r²SCAN predicts that HgAgF6 (space group P-1, No. 2) has a heat of formation of -1.21 eV atom⁻¹.